When the Mg7Pd2Ag (11-20) surface (P3m1, No. 156) (4.6 Å thin film) is calculated with HSE (remark: doubtful: it includes the strain energy of another functional's geometry), the surface energy per unit area is 0.75 J m-2.
We ran GGA-PBEsol on the Ti4In (010) surface (Immm, No. 71) (5.8 Å thin film) and found that its surface energy per unit area is 1.93 J m-2.
We ran HSEsol on the SrIrSi (001) surface (P213, No. 198) (9.7 Å thin film) (remark: doubtful: it includes the strain energy of another functional's geometry) and found that its surface energy per unit area is 1.00 J m-2.
When the Pd2Au6Al (110) surface (C2/m, No. 12) (5.8 Å thin film) is calculated with GGA-PBEsol, the surface energy per unit area is 1.29 J m-2.
When the TlCrVI6 (11-20) surface (P312, No. 149) (14.2 Å thin film) is calculated with r²SCAN (remark: doubtful: it includes the strain energy of another functional's geometry), the surface energy per unit area is 0.19 J m-2.
We ran r²SCAN on the (010) surface of Mg2CdTe3 (Cc) (6.8 Å film) and found that its surface energy per unit area is 0.35 J m-2.
When the LaSc2In3 (101) surface (P4/mmm, No. 123) (10.3 Å thin film) is calculated with optB88-vdW (remark: doubtful: it includes the strain energy of another functional's geometry), the surface energy per unit area is 1.16 J m-2.
We ran r²SCAN on the (001) surface of YFeF6 (Fm-3m) (4.1 Å film) and found that its surface energy per unit area is 0.78 J m-2.
When the (001) surface of AlBiS2 (P2/c) (11.8 Å film) is calculated with HSE (remark: doubtful: it includes the strain energy of another functional's geometry), the surface energy per unit area is 0.30 J m-2.
We ran PET-MAD-S 1.6+D3(BJ) (machine-learned potential) on the K2AgVS4 (010) surface (Fddd, No. 70) (6.4 Å thin film) and found that its surface energy per unit area is 0.37 J m-2.
We ran HSE on the ScZr2Zn6 (10-10) surface (P6/mmm, No. 191) (12.8 Å thin film) (remark: doubtful: it includes the strain energy of another functional's geometry) and found that its surface energy per unit area is 1.76 J m-2.
We ran HISS on the AuCoO2 (11-20) surface (R-3m, No. 166) (10.0 Å thin film) (remark: doubtful: it includes the strain energy of another functional's geometry) and found that its surface energy per unit area is 1.24 J m-2.